DFT results

PBE run on Se (P3₁21, No. 152), phosphorus at a substitutional site, biaxial ε_∥ = -0.8% on (0001), doping level 1/27 finished: unit-cell edge length c = 5.220 angstrom, average distance from the impurity site to the 2 nearest atoms = 2.328 angstrom, relative variation of the volume per atom = -1.184 %
PBEsol run on GaScO₃ (R-3, No. 148) finished: elastic modulus C44 = 84.42 GPa, ν_H = 0.320, longitudinal wave velocity of the polycrystalline aggregate = 7.806 km s⁻¹, shear sound speed (polycrystalline) = 4.013 km s⁻¹, θ_D from elastic constants = 609.2 K
rVV10 run on MgSiTe3 (R3m), sheet, 3 layers finished: average nearest-neighbor distance = 2.824 angstrom, thickness between the outermost atoms = 27.69 angstrom, average interlayer distance d = 10.31 angstrom
PBE+D3(BJ) run on SnGeSiN₄ (010) (P2₁/m, No. 11), 7.9 Å thick film finished: electron affinity = 5.37 eV
PBEsol run on Sn2PbSeTe2 (P3m1), (11-20) surface, 4.4 Å film finished: average nearest-neighbor distance = 2.846 angstrom, extent of the slab's atomic coordinates along the surface normal = 2.210 angstrom, shortest interatomic contact = 2.729 angstrom
PBE run on TiReSi (10-10) (P-62m, No. 189), 13.7 Å thick film (remark: doubtful: it includes the strain energy of another functional's geometry) finished: surface energy σ = 2.92 J m-2
PBE run on BiSb3Se3Te3, neutral Se vacancy (next to 2 Bi and 4 Sb) in a sheet, 20-atom cell (remark: doubtful) finished: electron affinity = 4.15 eV
PW91 run on ordered TiSi₀.₇₅Ge₀.₂₅ (P2/m, No. 10) finished: average DOS within approximately ±0.4 eV of the Fermi level = 0.583 states/eV per atom
PBEsol run on Ti₄AlSi₃ (Pm, No. 6), gallium atom occupying a silicon lattice site (site 2 of 3), with 16.7% gallium finished: average DOS within approximately ±0.4 eV of the Fermi level = 0.560 states/eV per atom
PBEsol run on C1b MnPtSb (110), 6.5 Å thick film finished: highest spin moment of any atom = 3.905 μ_B
SevenNet-l3i5 (machine-learned potential) run on Nb₂WCN₂ (010) (Amm2, No. 38), 7.3 Å thick film finished: surface energy σ = 2.35 J m-2
r2SCAN+rVV10 run on WAs (10-10) (P6₃mc, No. 186), 7.9 Å thick film (remark: doubtful) finished: average DOS within approximately ±0.4 eV of the Fermi level = 0.774 states/eV per atom
PBE run on MnFeGaBi (Pmn2₁, No. 31) finished: magnetic moment = 1.19 μB/atom
PBEsol run on LiNO₃ (R-3c, No. 167) finished: highest Gamma-point phonon wavenumber of the calculated cell = 1409 cm^-1
PBE+D3(BJ) run on Bi2Te3 (R-3m), sheet, 2 layers finished: VBM depth below vacuum = 4.97 eV; vs lab value: Bi2Te3 (R-3m): ionisation energy 5.3 eV (photoemission threshold)
PBEsol run on ordered InP₀.₂₅As₀.₂₅Sb₀.₅ (R3m, No. 160), neutral phosphorus vacancy, supercell of 32 atoms finished: average outward displacement of the defect's nearest neighbors = -0.295 angstrom, maximum host-atom displacement = 1.244 angstrom
PBE+U run on MnBi₂Te₄ (R-3m, No. 166), nanosheet, 2-layer slab finished: magnetic moment = 0.71 μB/atom
PBEsol run on CaBi₂ (001) (Cmcm, No. 63), 6.8 Å thick film finished: E_vac − E_F = 3.94 eV
HSE06@PBE run on B2NP, (11-20) film, about 7 Å thick (on the ordered crystal's own axes) finished: calculated band gap = 0.98 eV
PBE run on ordered Zr₀.₅Ti₀.₅Si (Pmn2₁, No. 31) finished: formation energy per atom = -0.84 eV/atom
PBE run on W2MoTeS2Se3, sheet (remark: doubtful) finished: VBM depth below vacuum = 5.38 eV
PBE run on Hg2PBr (R3m), neutral Br vacancy, 28-atom cell finished: average outward displacement of the defect's nearest neighbors = 0.422 angstrom, maximum host-atom displacement = 0.526 angstrom
r2SCAN0 run on ordered Ge₀.₂₅Si₀.₇₅O₂ (Cmmm, No. 65), neutral germanium-on-silicon antisite (site 2 of 2), supercell of 24 atoms finished: calculated widest DOS gap near the Fermi level E_F = 6.675 eV, calculated energy separation between the highest filled and lowest empty states = 6.675 eV
SevenNet-0+D3(BJ) (machine-learned potential) run on WMoSe4 (P-6m2), neutral Se vacancy (next to 3 W), 24-atom cell, from the pure elements finished: formation enthalpy = 3.14 eV
PET-OMAD-S (machine-learned potential) run on BaCdSnH2 (P3m1), neutral Sn-on-Cd antisite, 40-atom cell, from the pure elements finished: formation enthalpy = 0.39 eV
WC run on B-Ta₂O₅ finished: hole eff. mass (directional harmonic avg.) = 3.760 m0
PBE run on RuZnB₄ (110) (Pmm2, No. 25), 7.3 Å thick film finished: average DOS within approximately ±0.2 eV of the Fermi level = 0.266 states/eV per atom
PBE+D3(BJ) run on ZrPtS₂Se₂ (Pm, No. 6) finished: formation energy per atom = -0.89 eV/atom
PBEsol run on EuO (110) (Fm-3m, No. 225), 5.3 Å thick film finished: magnetic moment = 3.49 μB/atom
r2SCAN+D3(BJ)-ATM run on TiGeSi (F222) finished: average DOS within approximately ±0.4 eV of the Fermi level = 0.345 states/eV per atom
MACE-MPA-0+D3(BJ) (machine-learned potential) run on YScIn₂N₄ (010) (C2/m, No. 12), 6.7 Å thick film finished: surface energy σ = 2.04 J m-2
PBEsol run on Ti₂N₂O (Cmc2₁, No. 36) finished: volume per atom = 16.2 Å³ per atom